Calculated properties

We ran r2SCAN meta-GGA on cubic InAs (No. 216) ([100] compression with full transverse and shear relaxation) and found that its In-As bond length (most elongated or least shortened bond) under a compressive strain of 0% is 2.646 Å, its In-As bond length (most elongated or least shortened bond) under a compressive strain of 0.8% is 2.644 Å, its In-As bond length (most elongated or least shortened bond) under a compressive strain of 2% is 2.641 Å, its In-As bond length (most elongated or least shortened bond) under a compressive strain of 4% is 2.637 Å, its In-As bond length (most elongated or least shortened bond) under a compressive strain of 6% is 2.635 Å and its In-As bond length (most elongated or least shortened bond) under a compressive strain of 8% is 2.633 Å.